Q: What does r2SCAN meta-GGA give for Co5MgZr4 in P4/mmm (on the lattice of MgTi4Co5) (remark: doubtful)?
A: The DOS near EF (about ±0.2 eV) is 0.842 states/eV per atom.

Task: estimate the DFT (PBEsol) result for Sn2Pb3Si3 in Amm2 (+1.5% biaxial strain in the (001) plane, other dimensions held) (remark: doubtful: the k-mesh, or the interpolation on it, may be too coarse).
Answer: DOS near EF (about ±0.2 eV) 0.161 states/eV per atom

Task: estimate the HISS result for Pt4GeTe5 in R-3m (-2.4% biaxial strain in the (11-20) plane).
Answer: DOS near EF (about ±0.2 eV) 0.388 states/eV per atom

Task: estimate the HSEsol+SOC result for Ru3PtNiAl5 in P4mm (+1.5% shear strain between [001] and [100]).
Answer: DOS near EF (about ±0.2 eV) 0.232 states/eV per atom

Q: What does MS2 give for AgAuGa8 in C222 (remark: doubtful)?
A: The DOS near EF (about ±0.2 eV) is 0.379 states/eV per atom.

Q: What does DFT (PBEsol) give for BaSn in P63/mmc (on the lattice of BaBi) (remark: doubtful)?
A: The DOS near EF (about ±0.2 eV) is 1.632 states/eV per atom.

Q: What does DFT-LDA give for CeCo2Si2 in I4/mmm?
A: The DOS near EF (about ±0.2 eV) is 1.396 states/eV per atom.

Task: estimate the WC result for Nb5Ni2 in I4/mmm (on the lattice of Nb5Pd2).
Answer: DOS near EF (about ±0.2 eV) 1.125 states/eV per atom